Simulation summary

r2SCAN+rVV10 predicts that Tl2BiGaTe4 (I-42m) has a mass density of 7.57 g/cc, an energy relative to competing phases of 69 meV/atom and an atomization energy per atom of 2.86 eV atom⁻¹.
r²SCAN gives La3PbH (Pm-3m) a mass density of 7.71 g/cc, an atomization energy per atom of 3.94 eV atom⁻¹ and a density of states at the Fermi level of 1.027 per eV per atom.
r2SCAN+D4 predicts that antimony trifluoride (R-3) has a mass density of 4.38 g/cc. As measured, SbF3 (Ama2) has a density of 4.38 g/cm³ (288 to 298 K).
r²SCAN gives Ti2PbC MAX phase a mass density of 8.39 g/cc, an energy relative to competing phases of -33 meV/atom, an atomization energy per atom of 5.63 eV atom⁻¹ and a density of states at the Fermi level of 0.51 per eV per atom. Measurements on Ti2PbC (P63/mmc) find a density of 8.55 g/cm³ (theoretical density from lattice parameters).
r2SCAN+rVV10 gives La3AsBr3 (Pm-3m) a mass density of 5.44 g/cc, an energy relative to competing phases of 82 meV/atom, an atomization energy per atom of 4.74 eV atom⁻¹ and a density of states at the Fermi level of 0.50 per eV per atom.
GGA-PBE predicts that CsHfS2 (R-3m) has a mass density of 6.24 g/cc, an energy relative to competing phases of 129 meV/atom, an atomization energy per atom of 4.71 eV atom⁻¹ and a density of states at the Fermi level of 0.38 per eV per atom.
r²SCAN predicts that GeNb2O6 (Cc) has a mass density of 5.14 g/cc, an energy relative to competing phases of 17 meV/atom and an atomization energy per atom of 6.29 eV atom⁻¹.
r2SCAN+rVV10 predicts that rock-salt scandium phosphide (Fm-3m) has a mass density of 3.38 g/cc, an energy relative to competing phases of -273 meV/atom, an atomization energy per atom of 5.59 eV atom⁻¹ and a density of states at the Fermi level of 0.10 per eV per atom. As measured, ScP (Fm-3m) has a density of 3.365 g/cm³ (NaCl type, powder, x-ray density) and a cohesive energy of 1062 kJ/mol (heats of formation).
r²SCAN predicts that AgZnIn4 (I422) has a mass density of 7.89 g/cc, an atomization energy per atom of 2.33 eV atom⁻¹ and a density of states at the Fermi level of 0.364 per eV per atom.
r²SCAN gives ZrTiGa (P6_3/mmc) a mass density of 6.44 g/cc, an atomization energy per atom of 4.87 eV atom⁻¹ and a density of states at the Fermi level of 0.91 per eV per atom.
r²SCAN gives skutterudite iridium triarsenide a mass density of 8.97 g/cc, an energy relative to competing phases of -79 meV/atom and an atomization energy per atom of 4.43 eV atom⁻¹. Experiment gives IrAs3 (Im-3) a density of 9.12 g/cm³ (skutterudite, 298 K, X-ray density).
r²SCAN predicts that Cu2Si3P5 (C2) has a mass density of 3.43 g/cc, an energy relative to competing phases of 21 meV/atom, an atomization energy per atom of 4.12 eV atom⁻¹ and a density of states at the Fermi level of 0.41 per eV per atom.